Formula & Space group & Case & Functional & Energy of formation for net charge +1 with the electron chemical potential at the VBM [eV] & Energy of formation for net charge 0 with the electron chemical potential at the VBM [eV] & Energy of formation for net charge -1 with the electron chemical potential at the VBM [eV] \\
\hline
Ge$_{2}$SeTe & Pm & substitutional gallium on the germanium site (GaGe), 1a site (0, 0, 0), most favorable growth conditions for the defect & r2SCAN+rVV10 with HSE06 band edges & 0.95 & 0.53 & 0.53 \\
Cs$_{2}$Ni$_{3}$S$_{4}$ & P6$_{3}$/mmc & substitutional fluorine on the sulfur site (FS), Wyckoff position 4f (1/3, 2/3, 0.65), most favorable growth conditions for the defect & r2SCAN+rVV10 with HSE06 band edges & 0.92 & 1.75 & 3.72 \\